First-principles data

Calculations on tetragonal La2YInO (space group P4/mmm) with r²SCAN+rVV10 (remark: metallic, and in good metals electrons carry most of the heat) yield a ratio of bulk to shear moduli (K/G) of 1.82, a longitudinal wave speed cL of 4.42 km/s, a S-wave velocity VS of 2.49 km/s, a vm of 2.77 km/s, a Debye temperature TD of 283 K and a κph,min of 0.62 W/(m·K). Calculations on TbAl3 (space group R-3m) with r²SCAN yield a bulk resistivity times mean free path along the axis where the product is largest of 23.7 ×10⁻¹⁶ Ω m². Calculations on tetragonal K2MgGeSe4 (space group I-42m) with HSE yield a calculated bandgap of 2.9 eV. With GW (G0W0 from r²SCAN), we obtain for triclinic MgMo3S4 (space group P-1) a calculated bandgap of 1.7 eV. With r²SCAN, we obtain for LaSc5Al4 (space group P4/mmm) a DOS at EF of 0.50 per eV per atom. With r²SCAN+U, we obtain for tetragonal ZnMnO2 (space group I-42d) a C11 of 159 GPa, a C12 of 125 GPa, a C13 of 122 GPa, a C33 of 148 GPa, a C44 of 51.3 GPa and a C66 of 49.0 GPa. With r²SCAN, we obtain for monoclinic Hf2(PO4)2(SeO4) (space group Cc) a Bader partial charge averaged over Hf sites of 2.85 e, a Bader partial charge averaged over P sites of 3.92 e, a Bader partial charge averaged over Se sites of 3.15 e and a Bader partial charge averaged over O sites of -1.39 e. With r²SCAN+rVV10 shifted to the HSE06 gap, we obtain for orthorhombic CsGdZnSe3 (space group Cmcm) a na(589 nm) of 2.49, a n (E ∥ b, λ = 589 nm) of 2.34 and a c-axis refractive index at 589 nm of 2.50. Calculations on monoclinic Pd4Pt5Cu2 (space group C2/m) with r²SCAN yield an avg. Im ε_inter for λ from 800 to 2500 nm of 87. With r²SCAN, we obtain for the 121Sb Mössbauer spectrum of tetragonal Dy5Ni2Sb (space group I4/mcm) a δ(Sb) relative to InSb of 1.79 mm/s, a quadrupole coupling eQV_zz at the Sb site of -0.13 mm/s, a principal EFG component Vzz at the Sb site of 0.30 ×10²¹ V/m² and an antimony electric field gradient (EFG) asymmetry parameter of 0.00. Calculations on cubic Na6PdF8 (space group Fm-3m) with r²SCAN yield a largest local spin moment inside an integration sphere of 1.39 μ_B. Calculations on NaNpCl5 (space group C2/c) with r²SCAN+rVV10 yield an electron effective mass m* of 8.70 mₑ. Calculations on monoclinic Ca8RhPt2 (space group Cm) with r²SCAN yield a principal EFG component Vzz at the Rh site of -3.44 ×10²¹ V/m² and a rhodium electric field gradient (EFG) asymmetry parameter of 0.95. Calculations on tetragonal SrAg6Ge2 (space group P4/mmm) with HSE yield a calculated bandgap of 0.0 eV. Calculations on artroeite (PbAl(OH)2F3) with r²SCAN+rVV10 yield an electron effective mass m* of 0.97 mₑ. Calculations on tetragonal Zr2Co2Ir2ZnAl (space group P-4m2) with r²SCAN yield a n(Zr 4d) per atom summed over filled states of 3.2, an EF-referenced center of mass of the occupied Zr 4d partial DOS of -2.83 eV, a n(Co 3d) per atom summed over filled states of 7.9, an EF-referenced center of mass of the occupied Co 3d partial DOS of -1.82 eV, a n(Ir 5d) per atom summed over filled states of 8.1 and an EF-referenced center of mass of the occupied Ir 5d partial DOS of -2.99 eV. Calculations on orthorhombic RbNaMgP2O7 (space group Cmc21) with r²SCAN + SOC yield a valence-band spin splitting of 0.00 meV and a conduction-band spin splitting of 0.00 meV. With r²SCAN, we obtain for orthorhombic HfNb2Ga (space group Cmcm) a C11 of 193 GPa, a C12 of 99.7 GPa, a C13 of 141 GPa, a C22 of 274 GPa, a C23 of 105 GPa and a C33 of 204 GPa. Calculations on rhombohedral C15H24CrN3 (space group R3) with r²SCAN+rVV10 yield a calculated bandgap of 3.1 eV. Calculations on orthorhombic NbCrB3 (space group Cmcm) with r²SCAN yield a shortest B–B distance of 1.77 angstrom, a Cr–B nearest-neighbor distance of 2.20 angstrom and a Nb–B nearest-neighbor distance of 2.40 angstrom. Calculations on La2Cu6P5 (space group I4/mmm) with r²SCAN yield a Bader partial charge averaged over La sites of 1.63 e, a Bader partial charge averaged over Cu sites of 0.26 e and a Bader partial charge averaged over P sites of -0.96 e. With r²SCAN, we obtain for orthorhombic La2Ni2Al (space group Immm) a DOS at EF of 0.75 per eV per atom. Calculations on Ag2BiSbSe4 (space group I-4m2) with HSE yield a calculated Eg (with SOC) of 0.00 eV. Calculations on orthorhombic Nb4Rh (space group Fmmm) with r²SCAN yield a calculated bandgap of 0.0 eV. With r²SCAN+rVV10, we obtain for cubic K3AsSe3 (space group P213) an energy separation ΔE to the next valence band of 0.00 eV. Calculations on trigonal Cs3Sn2I9 (space group P-3m1) with r²SCAN+rVV10 yield a n(Cs 5p) per atom summed over filled states of 6.0, an EF-referenced center of mass of the occupied Cs 5p partial DOS of -8.43 eV, a n(Sn 5s) per atom summed over filled states of 1.6, an EF-referenced center of mass of the occupied Sn 5s partial DOS of -7.03 eV, a n(Sn 5p) per atom summed over filled states of 2.0 and a n(I 5p) per atom summed over filled states of 5.4. With r²SCAN, we obtain for Ti3Ir3Al2 (space group R3m) a Bader partial charge averaged over Ti sites of 1.24 e, a Bader partial charge averaged over Ir sites of -2.47 e and a Bader partial charge averaged over Al sites of 1.84 e. With r²SCAN, we obtain for orthorhombic Cu2Nb3Se6 (space group Cmc21) a DOS at EF of 0.32 per eV per atom. With r²SCAN, we obtain for orthorhombic TiNiB3 (space group Cmcm) an absorption cross section per unit volume of a small sphere in water from 400 to 700 nm of 13 μm²/μm³ and an absorption cross section per unit volume of a small sphere in water from 700 to 1350 nm of 4.1 μm²/μm³. With r²SCAN, we obtain for monoclinic La2Pd2Al (space group C2/c) a formation energy from the elements of -0.8 eV atom⁻¹. With r²SCAN, we obtain for Li2NpSe3 (space group Cmmm) a m*h,b of 1.2 mₑ, a mh* along c of 1.3 mₑ and a hole mass along the a-axis of 3.5 mₑ. With r²SCAN, we obtain for orthorhombic CaIr2Zn5 (space group Immm) an absorption cross section per unit volume of a small sphere in water from 400 to 700 nm of 20 μm²/μm³ and an absorption cross section per unit volume of a small sphere in water from 700 to 1350 nm of 6.6 μm²/μm³.